Within r2SCAN+rVV10, AgVICl6 (P1) is found to have a size of the spin moment per vanadium atom with spin-orbit interaction included of 0.91 μ_B and a total spin magnetic moment with spin-orbit coupling of 1.00 μB per formula unit.

GaCm3Br3 (Pm-3m) was studied in r2SCAN+rVV10, where its abs(ms) on Cm (SOC) equals 6.66 μ_B.